formula  case  method  remark  s-projected atomic spin population (PAW sphere) [electrons]  np↑ − np↓ within the atomic PAW sphere [electrons]
amorphous InGaZnO4 (a-InGaZnO4)  O atom (neighbours Ga at 1.83 Å (which has 4 O), Zn at 1.89 Å (4 O), Zn at 2.20 Å (4 O), In at 2.30 Å (6 O); 2.82 Å from the defect) at an O vacancy holding two H (charge +1; as two H on metals; the missing O was bonded to 1 Ga and 2 Zn; nearest metals Zn at 1.7 Å, Zn at 2.6 Å, Ga at 3.5 Å, Zn at 3.5 Å and Zn at 3.5 Å)  HSE06 on r2SCAN geometries  a learned potential made the glass; this form is never the stable one in HSE06  0.003  0.032